Calculated properties

distorted perovskite CaHfS3, wavelength: 355, thickness: 2000, diameter: 80, bias: 5, gap: HSE06, bands: semilocal; HSE06, with r²SCAN's spin-orbit correction; theoretical photodiode band gap: 2.27 eV
chalcopyrite CuAlS2 (I-42d), wavelength: 355, thickness: 2000, diameter: 80, bias: 5, gap: HSE06, bands: semilocal; HSE06, without spin-orbit coupling; theoretical photodiode band gap: 3.16 eV
Mg3TeSe2 (P63/mmc, No. 194), wavelength: 355, thickness: 2000, diameter: 80, bias: 5, gap: HSE06, bands: semilocal; HSE06, with r²SCAN's spin-orbit correction; theoretical photodiode band gap: 1.30 eV
TlCa2SbO6 (P21/c), wavelength: 266, thickness: 1000, diameter: 30, bias: 2, gap: HSE06, bands: semilocal; HSE06, with r²SCAN's spin-orbit correction; theoretical photodiode band gap: 2.78 eV